Calculated properties

[r2SCAN meta-GGA] In-Zn-O in the amorphous phase (In:Zn at. ratio 1:2), O atom (bonded to 2 In and 2 Zn at 1.98 to 2.36 Å), melt-quench model no. 7, without defects (remark: such values missed their lab check; a learned potential made the glass): quadrupole coupling C_Q of ¹⁷O = 2.86 MHz, field-gradient asymmetry η = 0.37
[DD-PBE0 on HSE06 geometries] baddeleyite (O2Zr), Ca substituting for Zr, charge -1, spin 1/2, about C1 symmetry, nucleus: O with 2 Zr at 2.12 to 2.22 Å and 1 Ca at 2.28 Å, with the most spin (remark: this charge is never the stable one): isotropic ¹⁷O hyperfine coupling a = -37.2 MHz, axial ¹⁷O hyperfine coupling b (A∥ = a + 2b) = -122 MHz, quadrupole coupling eQVzz/h of ¹⁷O = -14.9 MHz, net spin on the atom (in its Voronoi cell) = 0.835 electrons